monoclinic Sn4S7Se [Cm] by PBE+D3(BJ) (remark: doubtful) -> electron effective mass 0.37 electron masses